Calculated properties

Formula  Symmetry  Method  Result
L21 Au2ZrIn (110) surface  -  DFT (r2SCAN)  work function Φ 4.57 eV
Ba16Te7SO40  P-1  r2SCANh  volume per atom 15.4 Å^3/atom